Simulation summary

ethylcyclopentadienyl dissociation to cyclo[C(CHCH3)CHCHCHCH] + H (all species adsorbed on Ru(10-11)) by rev-vdW-DF2 -> C-H distance in the transition state (breaking bond) 1.44 Å, magnitude of the transition state's imaginary frequency (rigid slab) 672 cm-1, net Bader charge on the adsorbate in the transition state -0.56 e, zero-point correction to the forward barrier -0.11 eV
decomposition of surface-bound CHCCHCHCC to surface-bound CCCHCHCC and hydrogen adatom on Mo(111) by rev-vdW-DF2 -> C-H distance in the transition state (breaking bond) 1.52 Å, magnitude of the transition state's imaginary frequency (rigid slab) 1024 cm-1, net Bader charge on the adsorbate in the transition state -3.05 e, zero-point correction to the forward barrier -0.12 eV
the reaction Ir(CH2CHCHCH2)* → Ir(CH2CHCCH2)* + H* on Ir(211) by rev-vdW-DF2 -> C-H distance in the transition state (breaking bond) 1.50 Å, magnitude of the transition state's imaginary frequency (rigid slab) 796 cm-1, net Bader charge on the adsorbate in the transition state -0.19 e, zero-point correction to the forward barrier -0.14 eV
conversion of adsorbed CH3C(O)NCH2 and adsorbed oxygen into adsorbed CH3C(O)NCH and adsorbed OH on Rh(111) by rev-vdW-DF2 -> C-H distance in the transition state (breaking bond) 1.41 Å, H-O distance in the transition state (forming bond) 1.24 Å, magnitude of the transition state's imaginary frequency (rigid slab) 1591 cm-1, net Bader charge on the adsorbate in the transition state -0.99 e, zero-point correction to the forward barrier -0.17 eV